DFT results

Q: What does ωB97M-V without VV10//ωB97X-D3(BJ) give for gaseous SiH2Me2 (name: dimethylsilane) (remark: not checked against measurements)?
A: The average static electronic dipole polarizability is 8.13 Å3.

Task: estimate the ωB97M-V without VV10//ωB97X-D3(BJ) result for gaseous Sc(MeCp)2 (name: bis(methylcyclopentadienyl)scandium) (remark: not checked against measurements).
Answer: average static electronic dipole polarizability 24.3 Å3

Q: What does ωB97M-V without VV10//ωB97X-D3(BJ) give for gaseous FeCpH(CO) (name: carbonyl(cyclopentadienyl)hydridoiron) (remark: not checked against measurements)?
A: The average static electronic dipole polarizability is 14.6 Å3.

Q: What does ωB97M-V without VV10//ωB97X-D3(BJ) give for gaseous TiF2(NH3) (name: amminedifluorotitanium) (remark: not checked against measurements)?
A: The average static electronic dipole polarizability is 8.00 Å3.

Q: What does ωB97M-V without VV10//ωB97X-D3(BJ) give for gaseous Sn(tBu) (name: (tert-butyl)tin) (remark: not checked against measurements)?
A: The average static electronic dipole polarizability is 15.6 Å3.

Q: What does ωB97M-V without VV10//ωB97X-D3(BJ) give for gaseous IrCp(C2Me2)(CO) (name: (2-butyne)(carbonyl)(cyclopentadienyl)iridium) (remark: not checked against measurements)?
A: The average static electronic dipole polarizability is 22.4 Å3.

Q: What does ωB97M-V without VV10//ωB97X-D3(BJ) give for gaseous SiMe(SH) (name: methyl(sulfanyl)silicon) (remark: not checked against measurements)?
A: The average static electronic dipole polarizability is 10.2 Å3.

Task: estimate the ωB97M-V without VV10//ωB97X-D3(BJ) result for gaseous ZnF (name: zinc monofluoride) (remark: not checked against measurements).
Answer: average static electronic dipole polarizability 4.81 Å3